Ba5CAs2 in I-42d; r²SCAN; density: 4.45 g/cm^3; decomposition energy ΔEd (compound minus competing phases): 42 meV/atom; atomisation energy per atom: 3.77 eV atom⁻¹